monoclinic SrThI6 (C2/c, #15); r2SCAN+rVV10; formation energy per atom: -1.58 eV per atom
orthorhombic KMnBr3 (Pnma, #62); r2SCAN+U+rVV10; effective hole mass parallel to a: 3.1 m₀; hole mass along the b-axis: 3.4 m₀; m_h* (∥ c): 9.5 m₀
cubic CuSeS (P2_13, #198); r2SCAN meta-GGA; wavelength of the reflectance dip: 660 nm; reflectance at the local minimum of the reflection spectrum: 9 %
Mg2C (Fm-3m); r2SCAN meta-GGA; m*_DOS (electrons): 0.60 m₀; N_C (300 K): 1.2e+19 cm⁻³; energy separation to the next conduction band: 3.61 eV; m_h*: 0.89 m₀; valence-band density-of-states effective mass: 6.0 m₀; effective density of states in the valence band at room temperature: 3.7e+20 cm⁻³